Computed values

Task: estimate the PET-OMat-S (machine-learned potential) result for CdZnTe2 (Pna21, #33) (-1.2% strain applied along the [001] axis).
Answer: E(ε) − E(0) 0.893 meV per atom and longitudinal stress in uniaxial tension (+) or compression (−) -0.744 GPa

Q: What does PBEsol+SOC give for Cs2MnF4 (cesium tetrafluoromanganate(II)) (I4/mmm, #139) (remark: not the ground state)?
A: The maximum atom-resolved spin moment is 4.539 Bohr magnetons and the magnitude of the largest atomic orbital magnetic moment is 0.001 Bohr magnetons.

Q: What does HSEsol+SOC give for CoGe2 (cobalt digermanide) (P42/mnm, #136)?
A: The calculated energy gap is 0.00 eV.
In the lab, CoGe2 (phase not stated) shows a band gap of 0 eV (metallic, no gap).

Q: What does r2SCAN give for TaWNbC3 (P3m1, #156)?
A: The mass per unit volume is 12.51 g/cc, the mean nearest-neighbour distance is 2.207 Å, the lattice constant a is 3.139 Å, the cell parameter along the c axis is 7.678 Å and the mean distance between the tantalum site and the 6 closest atoms is 2.223 Å.

Task: estimate the r2SCAN result for Pb3STe2 (Immm) (remark: doubtful).
Answer: CBM effective mass 0.17 m₀

Q: What does RPA@r2SCAN give for Sr2AsI (R-3m, #166)?
A: The formation energy per atom is -1.73 eV per atom.

Task: estimate the PET-MAD-S 1.6 (machine-learned potential) result for ZrNbO4 (R-3m, #166) (+2% strain applied along the [0001] axis).
Answer: V/N 10.7 Å^3/atom

Q: What does PBEsol+D3 give for CdSnBr6 (P3) (remark: doubtful: it includes the strain energy of another functional's geometry)?
A: The energy relative to the R-3 ordering is 30.15 meV per atom.

Task: estimate the v2-sregTM result for non-modulated tetragonal FeNi2Ga.
Answer: average DOS within approximately ±0.2 eV of the Fermi level 0.632 states/eV per atom, mean carrier speed at the Fermi energy 3.626 10⁵ m/s, DOS spin polarization near EF -40.82 % and maximum atom-resolved spin moment 2.642 Bohr magnetons

Task: estimate the HSE06 result for SnGeO2 (Pc) (+0.5% biaxial strain in the (010) plane).
Answer: calculated energy gap 2.43 eV

Task: estimate the r2SCAN result for TiCo7 (Fm-3m, #225) (remark: doubtful).
Answer: net magnetization 1.30 Bohr magnetons per atom

Q: What does HSE06 give for RuAl2 (I4/mmm) (+0.75% biaxial strain in the (100) plane)?
A: The E(ε) − E(0) is 1.540 meV per atom and the mean in-plane normal stress in the tension-positive convention is 2.674 GPa.

Q: What does HSE06 give for GdO2 (Fm-3m)?
A: The V/N is 13.7 Å^3/atom.

Q: What does HSE06+D3(BJ) give for C6H6Br2As2O (P-1, #2)?
A: The calculated minimum direct energy gap is 1.482 eV and the directional harmonic mean hole mass ⟨1/mh*⟩⁻¹ is 1.355 m₀.

Task: estimate the HSE06 result for InAl3As2P2 (P3m1, #156) (-1.5% strain applied along the [11-20] axis).
Answer: calculated minimum direct energy gap 2.399 eV, directional harmonic mean hole mass ⟨1/mh*⟩⁻¹ 0.338 m₀, E(ε) − E(0) 1.885 meV per atom and longitudinal stress in uniaxial tension (+) or compression (−) -1.766 GPa

Task: estimate the HSE06 result for MgZn2Te3 (Imm2).
Answer: calculated energy gap 2.58 eV